Simulation summary

compound & space group & functional & theoretical maximum gap around the Fermi energy [eV] & theoretical energy separation between the highest filled and lowest empty states [eV] \\
\hline
ordered HfS₁.₅Se₀.₅ & No. 156 & PBE+D3(BJ) & 0.475 & 0.475 \\